First-principles data

formula  symmetry  system  theory  surface formation energy [J/m^2]
hexagonal SrY4Si3O13  P-6, no. 174  (10-12) face  r2SCAN  1.2